First-principles data

Sc3Hf2ZrIr6 (space group C2/m)
functional: r2SCAN+SOC
remark: doubtful: it includes the strain energy of another functional's geometry
ScHfIr2–ScZrIr2 mixing energy (Cmmm endmembers as reference): 0.366 meV/atom